Task: estimate the rev-vdW-DF2 result for the band of the Hf-N stretch of N bonded to two C and Hf (mixed with the rock of CH3 bonded to N; symmetric N-C stretch of CH3 bonded to N; one mode per cell) at the reacting site after the step O-H* + HfCp(NMe2)3 → O-Hf(NMe2)3* + CpH on α-cristobalite SiO2(101) with 4.9 single silanols per nm² (1.6 nm² cell) (remark: not checked against measurements; the product may have lower forms).
Answer: absolute IR intensity A per cell (E-field perpendicular to the surface) 7.9 km/mol

Q: What does GGA-PBEsol give for the band of the As-H stretch of AsH2 bonded to Si (the lower in wavenumber of 2 such; one mode per cell) at the reacting site after the step AsH3(g) → AsH2* + H* (at the two atoms of one dimer (bare Si and bare Sn)) on clean Si(001)-2×1 (2.4 nm² cell) (remark: not checked against measurements; the product may have lower forms)?
A: The absolute IR intensity A per cell (E-field perpendicular to the surface) is 0.5 km/mol.